First-principles data

OH-terminated α-Al₂O₃(0001) with a bridging OH density of 15.3 nm⁻², ordered monolayer of the silanetriol C8H20O3Si (O-H* + R-Si(OH)3 → O-Si(OH)2R* + H2O, R = octyl); optB88-vdW on rev-vdW-DF2 geometries (remark: this kind of calculation missed its lab check; the silanes aren't cross-linked); preferred areal density based on per-molecule energy (3.41 versus 5.11) 3.41 molecules/nm²
bare Mo(110), ordered monolayer of the amine C12H27N (R-NH2 → RNH2*, R = dodecyl); rev-vdW-DF2 (remark: this kind of calculation missed its lab check); grafting density giving the lowest per-molecule energy (of 3.58, 4.09 and 4.77) 3.58 molecules/nm²
adsorbate-free Co(0001) surface, ordered monolayer of the amine C8H19N (R-NH2 → RNH2*, R = octyl); optB88-vdW on rev-vdW-DF2 geometries (remark: this kind of calculation missed its lab check); grafting density giving the lowest per-molecule energy (of 3.81, 4.76 and 5.44) 3.81 molecules/nm²
HfO₂(-111) (monoclinic, clean surface), ordered monolayer of the phosphonic acid C2H7O3P (R-PO(OH)2 → RPO3H* + H*, R = ethyl, H* on a surface anion); BEEF-vdW on rev-vdW-DF2 geometries (remark: this kind of calculation missed its lab check; at one density or more, a proton has passed between the heads, so the equation gives their average form; at one density or more, protons moved, so the layer isn't quite the equation's product); preferred areal density based on per-molecule energy (2.29 versus 4.58) 2.29 molecules/nm²
adsorbate-free Cu(100) surface, ordered monolayer of the phosphonic acid C8H19O3P (R-PO(OH)2 → RPO3H* + ½ H2, R = octyl); BEEF-vdW on rev-vdW-DF2 geometries (remark: this kind of calculation missed its lab check; at one density or more, a proton has passed between the heads, so the equation gives their average form); grafting density giving the lowest per-molecule energy (of 3.94, 4.51 and 5.26) 4.51 molecules/nm²
SiO₂(0001) (α-quartz, 9.7 geminal SiOH/nm²), ordered monolayer of the aminosilane C15H35NOSi (O-H* + R-SiMe2(NMe2) → O-SiMe2R* + HNMe2, R = 11-hydroxyundecyl); BEEF-vdW on rev-vdW-DF2 geometries (remark: this kind of calculation missed its lab check); grafting density giving the lowest per-molecule energy (of 1.95, 2.44 and 3.25) 1.95 molecules/nm²
WO₃(001) (monoclinic, clean surface), ordered monolayer of the phosphonic acid C6H7O3P (R-PO(OH)2 → RPO3H* + H*, R = phenyl, H* on a surface anion); BEEF-vdW on rev-vdW-DF2 geometries (remark: this kind of calculation missed its lab check; at one density or more, protons moved, so the layer isn't quite the equation's product); preferred areal density based on per-molecule energy (1.84 versus 3.69) 1.84 molecules/nm²
unfunctionalized Cu₂O(111), ordered monolayer of the phosphonic acid C18H39O3P (R-PO(OH)2 → RPO3H* + H*, R = octadecyl, H* on a surface anion); optB88-vdW on rev-vdW-DF2 geometries (remark: this kind of calculation missed its lab check; a non-stoichiometric surface may be more stable; at one density or more, not every molecule is bonded to the surface; at one density or more, protons moved, so the layer isn't quite the equation's product; at one density or more, includes a rearrangement of the surface); preferred areal density based on per-molecule energy (3.23 versus 4.84) 3.23 molecules/nm²
bare Ag(111), ordered monolayer of the phosphonic acid C18H39O3P (R-PO(OH)2 → RPO3H* + ½ H2, R = octadecyl); rev-vdW-DF2 (remark: this kind of calculation missed its lab check); grafting density giving the lowest per-molecule energy (of 3.47, 3.97 and 4.63) 3.97 molecules/nm²
ZrO₂(-111) (monoclinic, clean surface), ordered monolayer of the sulfonic acid C18H38O3S (R-SO3H → RSO3* + H*, R = octadecyl, H* on a surface anion); r²SCAN+rVV10 on rev-vdW-DF2 geometries (remark: this kind of calculation missed its lab check); preferred areal density based on per-molecule energy (2.25 versus 4.51) 2.25 molecules/nm²
adsorbate-free W(110) surface, ordered monolayer of the sulfonic acid C4H10O3S (R-SO3H → RSO3* + ½ H2, R = butyl); rev-vdW-DF2 (remark: this kind of calculation missed its lab check); grafting density giving the lowest per-molecule energy (of 3.54, 4.04 and 4.72) 4.72 molecules/nm²
bare TiN(100), ordered monolayer of the amine C6H7N (R-NH2 → RNH2*, R = phenyl); optB88-vdW on rev-vdW-DF2 geometries (remark: this kind of calculation missed its lab check); grafting density giving the lowest per-molecule energy (of 3.2, 3.74 and 4.48) 3.20 molecules/nm²
adsorbate-free Au(111) surface, ordered monolayer of the thiol C12H10S (R-SH → RS* + ½ H2, R = biphenyl-4-yl); r²SCAN+rVV10 on rev-vdW-DF2 geometries (remark: this kind of calculation missed its lab check; without the metal adatoms that real thiolates bind; without the herringbone reconstruction); grafting density giving the lowest per-molecule energy (of 3.43, 3.92 and 4.58) 3.43 molecules/nm²
bare anatase TiO2(101), ordered monolayer of the phosphonic acid C8H19O3P (R-PO(OH)2 → RPO3H* + H*, R = octyl, H* on a surface anion); optB88-vdW on rev-vdW-DF2 geometries (remark: this kind of calculation missed its lab check; at one density or more, protons moved, so the layer isn't quite the equation's product); grafting density giving the lowest per-molecule energy (of 2.58, 3.45 and 5.17) 2.58 molecules/nm²